Within r2SCAN, a (11-2)-oriented surface of monoclinic As2 Ca1 O8 Sn1 (No. 12) (terminated by O over O) is found to have a theoretical surface bandgap E_g of 2.82 eV.

Within r2SCAN, the (001) surface of PrPd2Si2 (I4/mmm) (ending in half a plane of Pr over Si) is found to have a shift of the outer Pr atoms toward the vacuum, relative to the slab midplane of -0.24 Å.

Within HSE06, F on Te's site in Li8N2Te (I41md) is found to have a charge-state transition level (+1/0) referenced to the VBM of 1.70 eV, a charge-state transition level (+1/0) under the CBM of 1.68 eV, a charge-state transition level (0/−1) referenced to the VBM of 2.29 eV and a charge-state transition level (0/−1) under the CBM of 1.10 eV.

Ni migration by the interstitial mechanism in AlAs (zinc-blende, charge 0) was studied in CCSD(T) embedded in RPA+ (remark: It changes RPA+ by unusually much, and no larger region or basis confirmed that), where its migration barrier in all three dimensions equals 0.83 eV.